[DFT-LDA] zirconium disulphide, 2D sheet, parallel bilayer, S-on-Zr stacking: E_vac − E_CBM = 5.8 eV
[DFT (PBE)] TaW3 [R-3m]: V/N = 17 A^3/atom
[DFT (PBEsol)] Ba1 Hf1 O6 Pb1 Sn1 [P4mm, #99], (1,1) superlattice: calculated band gap = 2.5 eV
[PBE+D3(BJ)] Sb2 Se1 Te2, 2D sheet: ΔH_f = -0.1 eV/atom
[PET-MAD-S 1.6 (machine-learned potential)] Al1 As4 Ga1 In4 Sb2 [P3m1, #156], (1,1) superlattice: bulk modulus B_0 = 53 GPa
[r2SCAN meta-GGA] As1 Ga1 In1 P1 [Pmm2, #25], (1,1) superlattice: avg. distance from Ga to its 4 NNs = 2.437 angstrom
[DFT (PBE)] Ga1 In1 N3 Sc1 [Pm, #6], (1,1) superlattice (remark: doubtful): hole conductivity effective mass (directional harmonic mean) = 0.743 m_e
[r2SCAN meta-GGA] tungsten(IV) selenide, 2D sheet, bilayer, 0° twist, Se at the hollow site (remark: doubtful): E_vac − E_CBM = 3.6 eV
[DFT (PBEsol)] CaCl2-type calcium dibromide: CBM effective mass = 0.78 m_e
[PET-MAD-S 1.6 (machine-learned potential)] ordered Mo0.5W0.5B2 [P-6m2, #187], (2,2) superlattice: bulk modulus B_0 = 262 GPa
[DFT-LDA] C4 Cs4 Pd1 Pt1 [P-3m1, #164], (1,1) superlattice (remark: doubtful): hole conductivity effective mass (directional harmonic mean) = 0.489 m_e
[HSEsol] BiSbSe2Te, sheet, two layers, parallel, Se over Te: calculated band gap = 0.9 eV
[DFT-LDA] platinum(IV) selenide, 2D sheet, parallel-stacked bilayer with Se directly above non-interfacial Se: E_vac − E_CBM = 4.8 eV
[r2SCAN meta-GGA] Ir1 Mo2 Nb2 Pt1 W2 [P1, #1], (4,4) superlattice: V/N = 16 A^3/atom
[DFT (PBE)] Al1 C4 Cr1 Ta2 Ti4 [P-3m1, #164], (2,2) superlattice: magnetization M = 0.2 μ_B/atom
[DFT (PBE)] Al2 Ga1 In1 N6 Sc2 [P4mm, #99], (2,2) superlattice (remark: doubtful: it includes the strain energy of another functional's geometry): ΔH_f = -0.9 eV/atom